Crystal, Space group, System, Theory, δ(Ir) relative to metallic Ir [mm/s]
IrCuS4, #14, 193Ir Mössbauer spectrum, r2SCAN, -0.87
Zn3AuPtIrZr3, #174, 193Ir Mössbauer spectrum, r2SCAN, 1.97